DFT results

Crystal; Symmetry; Theory; Mean atomic volume [Å^3/atom]
O8Ru2TiW; P2/m; PBEsol; 11
CdSe2Zn; P-4m2; PBEsol; 25